DFT results

Calculations on K2S2O5 in P2_1/m (-1.5% biaxial strain in the (001) plane) with HSE06+BSE yield an exciton binding energy (lowest direct state) of 2.087 eV, a lowest bright exciton energy of 2.896 eV and a BSE refractive index at 589 nm of 1.726. With HSE06+BSE, we obtain for SnSiO4 in I-4 an exciton binding energy (lowest direct state) of 1.695 eV, a lowest bright exciton energy of 4.018 eV and a BSE refractive index at 589 nm of 1.643. Calculations on germanium disulphide (GeS2) in P3_121 (+1.5% biaxial strain in the (0001) plane, other dimensions held) with HSE06+BSE yield an exciton binding energy (lowest direct state) of 0.396 eV, a lowest bright exciton energy of 2.637 eV and a BSE refractive index at 589 nm of 2.799. Experiment gives unstrained GeS2 (amorphous) a refractive index of 2.1635 (at 532 nm). With HSE06+BSE, we obtain for AgKC2 in P4/mmm an exciton binding energy (lowest direct state) of 0.899 eV and a BSE refractive index at 589 nm of 2.207. With HSE06+BSE, we obtain for CsScGeBr6 in P312 an exciton binding energy (lowest direct state) of 1.215 eV, a lowest bright exciton energy of 2.674 eV and a BSE refractive index at 589 nm of 2.226. Calculations on potassium hexafluorotantalate(V) (KTaF6) in R-3m with HSE06+BSE yield an exciton binding energy (lowest direct state) of 3.848 eV, a lowest bright exciton energy of 5.087 eV and a BSE refractive index at 589 nm of 1.554. With HSE06+BSE, we obtain for ferroelectric orthorhombic hafnium(IV) oxide an exciton binding energy (lowest direct state) of 0.583 eV, a lowest bright exciton energy of 5.747 eV and a BSE refractive index at 589 nm of 2.247. In experiments on HfO2 (phase not stated), the refractive index is 1.95 (infrared). With HSE06+BSE, we obtain for barium hexafluorohafnate (BaHfF6) in R-3m an exciton binding energy (lowest direct state) of 2.571 eV, a lowest bright exciton energy of 7.150 eV and a BSE refractive index at 589 nm of 1.607. With HSE06+BSE, we obtain for Rb2Ca2H4ClF in I4/mmm an exciton binding energy (lowest direct state) of 0.934 eV, a lowest bright exciton energy of 3.306 eV and a BSE refractive index at 589 nm of 1.866. Calculations on MgYScHfO6 in R3 (-3.6% biaxial strain in the (0001) plane, other dimensions held) with HSE06+BSE yield an exciton binding energy (lowest direct state) of 0.906 eV, a lowest bright exciton energy of 5.608 eV and a BSE refractive index at 589 nm of 2.091. Calculations on gallium orthovanadate (GaVO4) in I-4 with HSE06+BSE yield an exciton binding energy (lowest direct state) of 2.631 eV, a lowest bright exciton energy of 3.083 eV and a BSE refractive index at 589 nm of 1.805. Calculations on cubic barium dichloride in Fm-3m with HSE06+BSE yield an exciton binding energy (lowest direct state) of 0.963 eV and a BSE refractive index at 589 nm of 1.888. In the lab, BaCl2 (monoclinic) shows a refractive index of 1.7361 (anisotropic crystal). With HSE06+BSE, we obtain for KLiO in P4/nmm an exciton binding energy (lowest direct state) of 0.775 eV, a lowest bright exciton energy of 4.146 eV and a BSE refractive index at 589 nm of 1.844. Calculations on KHBr2 in P6_3/mmc with HSE06+BSE yield an exciton binding energy (lowest direct state) of 1.371 eV, a lowest bright exciton energy of 4.394 eV and a BSE refractive index at 589 nm of 1.806. Calculations on Cs4H2ClBr in P2/m (at 6 GPa) with HSE06+BSE yield an exciton binding energy (lowest direct state) of 0.534 eV and a BSE refractive index at 589 nm of 1.960. Calculations on caesium iodide (CsI) in P6_3/mmc with HSE06+BSE yield an exciton binding energy (lowest direct state) of 0.760 eV, a lowest bright exciton energy of 4.055 eV and a BSE refractive index at 589 nm of 1.886. As measured, CsI (Pm-3m) has a refractive index of 1.8 (at 589 nm).